Within DD-PBE0 on HSE06 geometries, Ti_Ga in wurtzite GaN in P63mc (charge 0, spin 1/2, about Cs symmetry, nucleus: Ga with 4 N at 1.93 to 1.95 Å, 3.23 Å from the atom with the most spin, mean of 2 alike) (remark: the isotropic part lacks core polarization) is found to have a ⁶⁹Ga isotropic hyperfine coupling of 67.7 MHz and a Ga-69 dipolar hyperfine constant A_dip (A∥ = A_iso + 2A_dip) of 2.38 MHz.